DFT results

Mn2Fe3Ge3 (R-3m) by TM (remark: doubtful: it includes the strain energy of another functional's geometry) → formation energy referenced to the Im-3m phases of Mn5Ge3 and Fe5Ge3 -43.18 meV atom⁻¹